Computed values

| Compound | Space group | System | Functional | Remark | Result |
|---|---|---|---|---|---|
| Zn₂OS | #122 | F substitutional on S, growth conditions giving the lowest defect formation energy | r2SCAN with HSE06 band edges | - | E_form (EF at midgap) -0.19 eV |
| GaScMgO₄ | #74 | vanadium substitutional on Mg | r2SCAN with HSE06 band edges | - | PL band width W(300 K) for electron capture by the +2 state 0.66 eV |
| Al₅IrLa | #123 | 193Ir Mössbauer spectrum | r2SCAN | - | ΔEQ(Ir) 0.10 mm/s; main component Vzz of the EFG tensor at Ir 0.65 ×10²¹ V/m²; EFG asymmetry parameter η at the Ir site 0.00 |
| NbHg₂F₆ | #162 | - | r2SCAN+rVV10 | - | main component Vzz of the EFG tensor at Hg 2.98 ×10²¹ V/m²; EFG asymmetry parameter η at the Hg site 0.00; Hg quadrupolar coupling magnitude 27.8 MHz; highest zero-field quadrupole resonance frequency of the Hg nuclei 13.9 MHz |
| LaFe5Ga7 | Imm2 | - | r2SCAN with spin–orbit coupling | - | La orbital magnetic moment (spin quantization axis along c) -0.007 μ_B; orbital magnetic moment of lanthanum with spins along the b axis -0.013 μ_B |
| MnAgRbSe₂ | #67 | - | r2SCAN with spin–orbit coupling | - | Mn orbital magnetic moment (spin quantization axis along c) 0.022 μ_B; orbital magnetic moment of manganese with spins along the b axis 0.015 μ_B |
| Al3O3N | R-3m | Gd on Al's site, site 6c at 0 0 0.37, in the growth that favours it most | r2SCAN with HSE06 band edges | - | E_form at the VBM (q = +1) 1.35 eV; E_form at the VBM (q = 0) 2.42 eV; E_form at the VBM (q = -1) 8.86 eV |
| hexagonal antiperovskite Ba₃SbN | #194 | N interstitial | r2SCAN+rVV10 with HSE06 band edges | - | (+/2+) defect level above the top of the valence band 0.26 eV |
| AlKH₄P₄O₁₄ | #2 | T/K = 300 | r2SCAN+rVV10 | - | median MFP of heat-carrying phonons 15 nm; median lifetime of heat-carrying phonons 4.8 ps |
| tristrontium tungstate (Sr₃WO₆) | #14 | W-on-Sr antisite defect, at (0, 0, 0) on Wyckoff site 2a, growth optimized to form this defect | r2SCAN with HSE06 band edges | further charges may be stable | E_form at the VBM (q = +2) -4.43 eV |
| AlAu₂NiO₆ | #15 | 197Au Mössbauer spectrum | r2SCAN | - | ΔEQ(Au) 1.43 mm/s; main component Vzz of the EFG tensor at Au 12.4 ×10²¹ V/m²; EFG asymmetry parameter η at the Au site 0.74 |
| Ga5As3Se3 | Pmm2 | - | r2SCAN+rVV10 | - | vibrational free energy at 200 K 8 meV/atom |
| AuPt₃La₂Sb₄ | #115 | - | r2SCAN | - | main component Vzz of the EFG tensor at Au -12.6 ×10²¹ V/m²; EFG asymmetry parameter η at the Au site 0.00 |
| Ba₃P₆O₆N₈ | #147 | N interstitial | r2SCAN with HSE06 band edges | further charges may be stable | (2+/3+) defect level above the top of the valence band 0.62 eV |
| yttrium oxytungstate (Y₂WO₆) | #19 | valence-band holes | r2SCAN with spin–orbit coupling | The holes are so heavy that they may hop rather than move in bands, which the calculation assumes | thermopower at 600 K for a doping level of 1e+18 cm⁻³ 770 uV/K; thermopower at 600 K for a doping level of 1e+19 cm⁻³ 572 uV/K; thermopower at 600 K for a doping level of 1e+20 cm⁻³ 374 uV/K; thermopower at 600 K for a doping level of 1e+21 cm⁻³ 184 uV/K |
| Sc2Mo3O12 | Pbcn | interstitial O, in the growth that favours it most | r2SCAN with HSE06 band edges | - | E_form at the VBM (q = +2) 0.50 eV; E_form at the VBM (q = +1) 1.02 eV |